First-principles data

| crystal | symmetry | system | functional | result |
|---|---|---|---|---|
| Si2GeC | Cm, monoclinic | under an applied pressure of 4 GPa | PET-OMat-S (machine-learned potential) | volume 14.9 Å³/atom |
| CdP2SnS6 | - | two-dimensional crystal | PET-MAD-S 1.6 (machine-learned potential) | E_form -0.46 eV per atom |